* Cs2MgPbTe4 [No. 121]: PET-OMAD-S (machine-learned potential) enthalpy of formation -0.68 eV/atom